Computed values

| Compound | Symmetry | Theory | Remark | Mixing energy relative to CsPbBr3 and CsPbCl3 in the Pm-3m structure [meV atom⁻¹] |
|---|---|---|---|---|
| CsPbBr2Cl | P4/mmm | HSE03 | doubtful: it includes the strain energy of another functional's geometry | 1.526 |
| Cs2Pb2Br3Cl3 | Fmmm | PBE+D3(BJ) | doubtful: the cell and its end members may not have kept one structure | 2.717 |